Computed values

Calculations on MnCoZn₂ (I4/mmm) with r2SCAN meta-GGA yield a lowest optical phonon frequency at Γ (imaginary shown as negative) of 173.1 cm^-1.
With PET-OMat-S (machine-learned potential), we obtain for WZrSiGe₃ (C2) a lowest optical phonon frequency at Γ (imaginary shown as negative) of 93.25 cm^-1.
With PET-MAD-S 1.6 (machine-learned potential), we obtain for Cs₄RbKP₂ (P6̄m2) a lowest optical phonon frequency at Γ (imaginary shown as negative) of 34.67 cm^-1.
Calculations on KInSe (Cmcm) with GGA-PBEsol yield a lowest optical phonon frequency at Γ (imaginary shown as negative) of 49.96 cm^-1.